According to DFT (PBEsol), P substituting for Al at the Σ3 (112)[1-10] symmetric tilt grain boundary in CsCl-type NiAl (one solute atom per 0.80 nm²) (remark: not checked against measurements) has a minimum segregation energy over all sites, relative to a substitutional site in bulk NiAl (negative if bound) of -0.36 eV.